According to HSE06@PBE, rubidium lead tribromide in Pnma (in the CsPbBr3 lattice) has a calculated E_gap of 3.69 eV.